LAK on r²SCAN geometries gives an O atom (bonded to 2 In and 2 Zn; 3.42 Å from the defect) at interstitial H (charge -1; as a hydroxyl; nearest metals Zn at 2.5 Å, Zn at 2.6 Å, Zn at 2.6 Å, In at 2.7 Å and In at 2.7 Å) in amorphous ternary oxide containing indium and zinc in a mole ratio of 1 to 2 (remark: such values missed their lab check; a learned potential made the glass; it may ionize in a larger cell; metals trap two of the electrons, and in HSE06 such forms are almost never as stable as charge +1; includes a lasting rearrangement of the glass) a ¹⁷O quadrupole coupling constant (C_Q) of 1.21 MHz.
r²SCAN with semicore states predicts that an O atom (bonded to 3 In at 2.00 to 2.07 Å) in amorphous In-Ga-Zn oxide (In:Ga:Zn = 3:1:1) (defect-free, quenched sample 7) (remark: such values missed their lab check; a learned potential made the glass) has a ¹⁷O quadrupole coupling constant (C_Q) of 5.25 MHz.
r²SCAN gives an O atom (bonded to 2 In and 1 Ga; 2.99 Å from the defect) at an O vacancy (charge +2; the missing O was bonded to 4 In; nearest metals In at 2.3 Å, In at 2.4 Å, In at 2.5 Å, In at 2.8 Å and In at 3.0 Å) in amorphous ternary oxide containing indium and gallium in a mole ratio of 2 to 1 (remark: such values missed their lab check; a learned potential made the glass) a ¹⁷O quadrupole coupling constant (C_Q) of 5.06 MHz and a quadrupolar asymmetry of 0.65.
r²SCAN gives an O atom (neighbours Ga at 1.82 Å (which has 4 O), Ga at 1.93 Å (5 O), Zn at 2.01 Å (4 O); 1.91 Å from the defect) at an O vacancy (charge +2; the missing O was bonded to 2 Ga and 1 Zn; nearest metals Zn at 2.1 Å, Ga at 2.1 Å, Ga at 2.5 Å, Ga at 3.1 Å and Ga at 3.7 Å) in amorphous ternary oxide containing gallium and zinc in a mole ratio of 1 to 1 (remark: such values missed their lab check; a learned potential made the glass; includes a lasting rearrangement of the glass) a ¹⁷O quadrupole coupling constant (C_Q) of 5.60 MHz and a quadrupolar asymmetry of 0.84.
HSE06 on r²SCAN geometries gives an O atom (bonded to 2 Ga and 1 Zn; 1.56 Å from the defect) at an O vacancy (charge +2; the missing O was bonded to 1 Ga and 3 Zn; nearest metals Zn at 2.0 Å, Zn at 2.4 Å, Zn at 2.6 Å, Ga at 2.6 Å and Zn at 3.0 Å) in amorphous Ga-Zn oxide (Ga:Zn = 1:5) (remark: such values missed their lab check; a learned potential made the glass) a ¹⁷O quadrupole coupling constant (C_Q) of 4.97 MHz.
r²SCAN predicts that an O atom (bonded to 2 Ga and 1 Zn; 3.93 Å from the defect) at interstitial H (charge -1; as a hydroxyl; nearest metals Zn at 2.4 Å, Ga at 2.4 Å, Ga at 2.4 Å, Zn at 2.5 Å and Ga at 2.6 Å) in amorphous ternary oxide containing gallium and zinc in a mole ratio of 2 to 1 (remark: such values missed their lab check; a learned potential made the glass; metals trap two of the electrons; includes a lasting rearrangement of the glass) has a ¹⁷O quadrupole coupling constant (C_Q) of -5.24 MHz and a quadrupolar asymmetry of 0.84.
r²SCAN gives an O atom (neighbours Ga at 1.85 Å (which has 5 O), In at 2.05 Å (5 O), In at 2.12 Å (5 O); 2.39 Å from the defect) at an O vacancy (charge +2; the missing O was bonded to 3 In and 1 Ga; nearest metals In at 2.2 Å, Ga at 2.2 Å, In at 2.3 Å, In at 2.5 Å and In at 3.3 Å) in amorphous ternary oxide containing indium and gallium in a mole ratio of 3 to 1 (remark: such values missed their lab check; a learned potential made the glass; the structure isn't a minimum in HSE06) a ¹⁷O quadrupole coupling constant (C_Q) of 4.42 MHz and a quadrupolar asymmetry of 0.23.
r²SCAN predicts that an O atom (bonded to 1 In and 3 Zn; 2.53 Å from the defect) at interstitial H (charge -1; as a hydroxyl; nearest metals Zn at 2.4 Å, In at 2.5 Å, Zn at 2.7 Å, In at 2.9 Å and In at 3.0 Å) in In-Ga-Zn oxide (amorphous, 2:1:2 metal atomic ratio) (remark: such values missed their lab check; a learned potential made the glass; it may ionize in a larger cell; metals trap two of the electrons, and in HSE06 such forms are almost never as stable as charge +1) has a ¹⁷O quadrupole coupling constant (C_Q) of -3.16 MHz and a quadrupolar asymmetry of 0.71.